Simulation summary

With RPBE//r2SCAN+rVV10, we obtain for the etch step (*O)2TiF2 + HCl(g) → (*O)TiClF2 + *OH (HCl breaking the Ti-O back bond; once the site has reacted with 1 HF; Ti in place of the reacting Si atom; the site also has a dative bond to *OH) on α-cristobalite SiO$_2$(101) slab terminated by 4.9 single Si–OH groups per nm² of surface (1.63 nm² cell) (remark: not checked against measurements; other bonds change too) a reaction energy (from the separated reactants to the product, at the best site found) of 0.13 eV. With CCSD(T)//ωB97X-D3(BJ), we obtain for the gas-phase bond fission of GeH$_2$(PH$_3$) yielding GeH(PH$_3$) + H (remark: not checked against measurements) a bond dissociation energy at 0 K of 2.94 eV. With r2SCAN+rVV10, we obtain for polar Pca2₁ ZrO$_2$ containing Sr on 3.12% of cation sites together with compensating O-site vacancies on 1.56% of O sites ((001) film at -1% biaxial strain, one quasi-random Zr31SrO63 cell) (remark: not checked against measurements) a mean static permittivity (at fixed strain) of 24.3, a static permittivity normal to the film (at fixed strain) of 27.1, a mean optical permittivity of 5.00, a static permittivity along the long axis a (at fixed strain) of 20.8, a static permittivity along b (at fixed strain) of 24.8 and a static permittivity along the polar axis c (at fixed strain) of 27.1. Calculations on a surface Co atom (bonded to 9 Co, and to Si of the adsorbate; 0.1 Å below the adsorbate-free surface's top heavy atom) beside reacted Si(nPr)Cl3 (split into C3H7ClSi (on Co) and 2 × Cl (on Co)) on clean Co(0001) (coverage 1.19 per nm²) with r2SCAN ΔSCF on r2SCAN+rVV10 geometries (remark: its lab check passed, but had no case like this; other products may be lower; about the mean of a spin-split line) yield a core-level Co 2p3/2 binding-energy shift (relative to the substrate's own line) of 0.03 eV, an initial-state part of the Co 2p3/2 shift (relative to the substrate's own line) of -0.13 eV and a final-state (screening) part of the Co 2p3/2 shift (relative to the substrate's own line) of 0.16 eV. With PBEsol, we obtain for a 5-atom Sn cluster on bare cubic TaN(100), distorted (lowest heaped or upright form) (remark: a soft, vacancy-free slab, unlike the real crystal) a shortest Sn-Sn distance within the cluster of 2.86 Å, a shortest distance to a surface N atom of 2.35 Å, a net Bader charge on the cluster of -0.40 e, a net Hirshfeld spin moment on the cluster of 0.0 μB and an adhesion energy against the free cluster frozen in this shape (positive if bound) of 5.74 eV. Calculations on the reaction Ru(cymene)(chd)(g) + 16 (CH3)2NNH2(g) → Ru(s) + 16 CH3NCH2(g) + 16 HCN(g) + 27 H2(g) (chd: 1,3-cyclohexadiene, cymene: p-cymene) with r2SCAN+rVV10//rev-vdW-DF2 (remark: this method missed its lab check, putting depositions too far uphill) yield an electronic reaction energy of 35.33 eV, a reaction free energy with each gas at 1 bar (200 °C) of -1.89 eV, a reaction free energy with each gas at 1 bar (300 °C) of -8.00 eV and a reaction free energy with each gas at 1 bar (400 °C) of -14.20 eV. Calculations on the gas-phase silylation Rh(CH2CHCHCH2)Cp + SiH4 → Rh(CH2CHCHCH2)(SiH3) + CpH with ωB97X-D3(BJ) yield a Rh-C distance (reacting bond in the first reactant) of 2.20 Å, a Rh-C Mayer bond order (reacting bond in the first reactant) of 1.89, a Hirshfeld charge on the Rh in the first reactant of 0.34 e, a H-Si distance (reacting bond in the second reactant) of 1.48 Å and a H-Si Mayer bond order (reacting bond in the second reactant) of 0.96. Calculations on the gas-phase reaction MoO2Br2 + SiH(NH2)3 → MoH(O)(OSi(NH2)3)Br2 (second reactant: a molecular model of a hydride on nitride; surface modeled: silicon nitride) with ωB97M-V//ωB97X-D3(BJ) (ωB97X-V for some structures) (remark: another of the model's groups binds in the highest saddle, which may lie too low) yield a Eckart tunneling factor at the highest transition state (100 °C) of 1, a Eckart tunneling factor at the highest transition state (200 °C) of 1, a Eckart tunneling factor at the highest transition state (300 °C) of 1 and a Eckart tunneling factor at the highest transition state (400 °C) of 1. With HSE06, we obtain for an O vacancy with added H near the interface of amorphous HfO2 on amorphous SiO2 (1.2 Å into the amorphous HfO2 from interface 1) (remark: one site in one model; shallow levels aren't counted; the passivant doesn't stay bonded at the defect; includes a wider rearrangement of the stack; its rebonding leaves an atom further out short of a bond; its depth differs with its charge) a stable charge with the Fermi level at the VBM of amorphous HfO2 of 3 e and a stable charge with the Fermi level at the CBM of amorphous HfO2 of -1 e. With transition-state theory on r2SCAN+rVV10, we obtain for the reaction MoO2Cl2 → MoO2Cl* + Cl* at a full inhibitor layer of bis(dimethylamino)dimethylsilane (bound by SiMe2(NMe2)2 → SiC4H12N* + C2H6N*; 1.1 per nm²), less one molecule per cell, on clean TiN (100) facet (1.78 nm² cell, gas at 10 Pa) (remark: not checked against measurements; its electronic state is in doubt; with estimated vibrations) a Arrhenius activation energy of the reaction from the adsorbed state (400 °C) of 0.91 eV, a log10 of the prefactor of the reaction from the adsorbed state in s⁻¹ (400 °C) of 13.2, a log10 of the rate constant of the reaction from the adsorbed state in s⁻¹ (400 °C) of 6.4, a log10 of the reverse rate constant in s⁻¹ (400 °C) of 10.2 and a log10 of the forward rate per site in s⁻¹, ignoring the reverse reaction (400 °C) of 4.2. Calculations on Sb on Al's site in ScAl7N8 (Cm) (an ordered alloy, on the 2a site with 4 N neighbours at a mean 1.91 Å) with r2SCAN yield a distance from the Sb atom to its nearest neighbour, N (charge -2) of 2.20 Å and a displacement of the Sb atom from the lattice site (charge -2) of 0.42 Å. Calculations on the bond scission of adsorbed CH$_3$ that gives CH$_2$* and H* on rhodium (211) with harmonic transition-state theory on r2SCAN+rVV10//rev-vdW-DF2 (remark: the same calculation in rev-vdW-DF2 missed its lab check on barriers; the slab's lower magnetic state isn't used) yield a log10 of the forward rate constant in s⁻¹ (200 °C) of 9.5, a log10 of the forward rate constant in s⁻¹ (300 °C) of 10.1, a log10 of the forward rate constant in s⁻¹ (400 °C) of 10.6 and a log10 of the backward rate constant in s⁻¹ (300 °C, per site at unit coverages) of 8.4. With ωB97M-V/SMD//B3LYP-D4 with no outer waters, we obtain for the water-solvated [NbO(OH)3(H2O)2] complex (distorted octahedral, singlet) a Wiberg bond order from Nb to oxo of 1.81, a lowest Wiberg bond order from Nb to hydroxide of 0.74, a highest Wiberg bond order from Nb to hydroxide of 0.82, a lowest Wiberg bond order from Nb to water of 0.17 and a highest Wiberg bond order from Nb to water of 0.26. Calculations on gaseous CHFBr2 (name: dibromofluoromethane) with ωB97M-V//ωB97X-D3(BJ) yield a vertical ionization energy of 10.70 eV. With LAK, we obtain for MoPt2Si3 (Pmc21) (r2SCAN structure, axes a < c < b) a product ρλ of resistivity and mean free path (constant mean free path, along a) of 20.8 ×10⁻¹⁶ Ω m², a product ρλ of resistivity and mean free path (constant mean free path, along b) of 49.9 ×10⁻¹⁶ Ω m², a product ρλ of resistivity and mean free path (constant mean free path, along c) of 18.7 ×10⁻¹⁶ Ω m² and a product ρλ of resistivity and mean free path (constant mean free path, from the conductivity's mean over directions) of 24.7 ×10⁻¹⁶ Ω m². With a mean-field microkinetic model on r2SCAN+rVV10//rev-vdW-DF2 (worse than guessing on published processes), we obtain for the MoSi$_2$ film grown by thermal ALD from sequential Mo(C$_6$H$_6$)$_2$ and Si$_2$H$_6$ exposures, in that order, on Si-terminated tetragonal-phase MoSi$_2$(112) (doses: 10 Pa for 2 s then 100 Pa for 10 s, with 5 s purges) (remark: this model missed its lab check; the model has no sink for the precursor's carbon, so any that stays limits growth; saturation is unsure, as dense layers rebuild the surface; no growth of MoSi2, with solid SiC favoured; that may be false, as this functional puts deposition too far uphill; not yet steady; the lack of growth may be false, as a ligand can't leave in the model) a net Mo growth per cycle (300 °C) of 0.021 atoms/nm² and a net Si growth per cycle (300 °C) of 0.041 atoms/nm².